Computed values

HSE gives the (11-20) surface of RbLiGeF6 (P312) (10.4 Å film) a γ_surf of 0.6 J m-2.

MACE-MPA-0 (machine-learned potential) gives the (100) surface of HfCoSi (I4/mmm) (9.2 Å film) a γ_surf of 2.3 J m-2.

r²SCAN predicts that Mg3YCu3(0001) surface (P63/m, #176) (thickness t = 8.7 Å) has a γ_surf of 1.0 J m-2.

MACE-MPA-0 (machine-learned potential) gives UCu2Si2(100) surface (I4/mmm, #139) (thickness t = 5.8 Å) a γ_surf of 1.7 J m-2.

PBEsol+SOC predicts that the (110) surface of zinc-blende AlAs (F-43m) (12.1 Å film) (remark: doubtful: it includes the strain energy of another functional's geometry) has a γ_surf of 0.8 J m-2.

r²SCAN gives Y5Bi4Se(100) surface (I4/m, #87) (thickness t = 19.4 Å) a γ_surf of 0.8 J m-2.

GGA-PBEsol gives the (010) surface of Sc7Rh2Se2 (Imm2) (21.0 Å film) a γ_surf of 1.9 J m-2.

r2SCAN+SOC gives Mo2Sb3(100) surface (C2/m, #12) (thickness t = 5.9 Å) (remark: doubtful: it includes the strain energy of another functional's geometry) a γ_surf of 0.6 J m-2.